First-principles data

[DFT-r2SCAN] orthorhombic NaSr4Ir12B12 in F222, No. 22, neutral V_Sr, Sr-rich conditions: defect formation energy = 3.92 eV
[r2SCAN+rVV10] tetragonal LiIn4Al3As6Te2 in P-4, No. 81, neutral V_Te, Te-rich conditions: defect formation energy = 1.60 eV
[DFT-r2SCAN] CaMgZr2N4 in R3m, neutral N vacancy, N-rich: defect formation energy = 2.74 eV
[DFT-r2SCAN] Ag3PO4 in P-43n, neutral O vacancy, O-rich: defect formation energy = 3.29 eV
[DFT-r2SCAN] tetragonal YOF in P4/nmm, No. 129, neutral V_O, O-rich conditions: defect formation energy = 7.06 eV
[DFT-r2SCAN] cubic Mg12Pt9Zn4 in F-43m, No. 216, neutral V_Pt, Pt-rich conditions: defect formation energy = 0.38 eV
[DFT-HSE06] monoclinic TlTaO4 in P2/c, No. 13, neutral V_O, O-rich conditions: defect formation energy = 2.57 eV
[DFT-r2SCAN] orthorhombic BaIrGe3 in Cmcm, No. 63, neutral V_Ba, Ba-rich conditions: defect formation energy = 3.86 eV
[r2SCAN+U] Ca3VO4 in Pm-3m, neutral V vacancy, V-rich: defect formation energy = 0.11 eV
[r2SCAN+U] tetragonal CaLa2Co2Si3O12 in I41/acd, No. 142, neutral V_O, O-rich conditions: defect formation energy = 6.22 eV
[DFT-r2SCAN] UTaC2 in Pnma, neutral C vacancy, C-rich: defect formation energy = 1.70 eV
[DFT-r2SCAN] hexagonal NiWN2 in P63/mmc, No. 194, neutral V_N, N-rich conditions: defect formation energy = 2.08 eV
[DFT-r2SCAN] tetragonal VBO4 in I-4, No. 82, neutral Vac_O, O-rich conditions: defect formation energy = 4.13 eV
[DFT-r2SCAN] rhombohedral La3Ni4O12 in R-3c, No. 167, neutral V_O, O-rich conditions: defect formation energy = 0.10 eV
[DFT-r2SCAN] Sc2NiIr in Fm-3m, neutral Ni vacancy, Ni-rich: defect formation energy = 0.66 eV
[DFT-r2SCAN] tetragonal PtZnAl4As4 in I-4, No. 82, neutral V_Zn, Zn-rich conditions: defect formation energy = 3.25 eV
[DFT-r2SCAN] rhombohedral SrCe2O4 in R-3m, No. 166, neutral V_Sr, Sr-rich conditions: defect formation energy = 1.22 eV
[DFT-r2SCAN] triclinic LiBTeO5 in P-1, No. 2, neutral V_O, O-rich conditions: defect formation energy = 1.96 eV
[r2SCAN+rVV10] orthorhombic CdBeTe2 in Pna21, No. 33, neutral V_Cd, Cd-rich conditions: defect formation energy = 2.73 eV
[DFT-r2SCAN] Li12Al13O26 in R-3, neutral O vacancy, O-rich: defect formation energy = 0.37 eV
[DFT-r2SCAN] hexagonal Mn3N in P6322, No. 182, neutral V_N, N-rich conditions: defect formation energy = 1.25 eV
[r2SCAN+U] Li4NiFeSc4O10 in C2/c, neutral Ni vacancy, Ni-rich: defect formation energy = 0.49 eV
[DFT-r2SCAN] monoclinic Sn3Ta7O20 in C2/c, No. 15, neutral V_O, O-rich conditions: defect formation energy = 5.01 eV
[r2SCAN+rVV10] rhombohedral Li8Cd2As2Se3 in R-3m, No. 166, neutral V_Se, Se-rich conditions: defect formation energy = 5.03 eV